DFT results

r²SCAN+rVV10 predicts that a Si atom (bonded to H and 3 N, and to O of the surface) of intact adsorbed SiH(NMe2)3 on clean monoclinic ZrO2(-111) surface (at a coverage of 0.75/nm²) has a d(Si–H) of 1.50 Å, a length of the shortest silicon–nitrogen bond of 1.73 Å, a longest Si–N bond of 2.00 Å, a Si–O bond length to the surface of 1.70 Å and a vertical offset Δz from the highest non-H atom of the pre-adsorption surface of 1.5 Å. r²SCAN+rVV10 predicts that a Si atom (in C2H7NSi; bonded to H and N, and to 2 O of the surface) of the adsorbed product of the step O-H* + O-SiH(NMe2)2* → (O)2SiH(NMe2)* + HNMe2 (earlier: SiH(NMe2)3 binds at O-H and loses NMe2 as HNMe2) on amorphous InGaZnO4 surface at a coverage of 6.9 OH per nm² (at a coverage of 0.86/nm²) (remark: one small patch, and a learned potential made the glass; the surface is metastable, as it has a lower form; the product may have lower forms) has a d(Si–H) of 1.48 Å, a d(Si–N) of 1.75 Å, a length of the shortest bond from silicon to surface oxygen of 1.62 Å, a longest Si–O(surf) bond length of 1.63 Å and a vertical offset Δz from the highest non-H atom of the pre-adsorption surface of 0.5 Å. r²SCAN+rVV10 gives a Si atom (in H2ISi; bonded to 2 H and I, and to F of the surface) of reacted SiH2I2 (split into FH2ISi (with F from the slab, with no bond to the surface) and I (on Zn)) on fluorinated wurtzite ZnO(10-10), with 11.9 F per nm² (coverage 0.75 per nm²) (remark: the surface is metastable, as it has a lower form; other products may be lower) a d(Si–H) of 1.47 Å, a d(Si–I) of 2.43 Å, a Si–F bond length to the surface of 1.63 Å and a vertical offset Δz from the highest non-H atom of the pre-adsorption surface of 1.6 Å.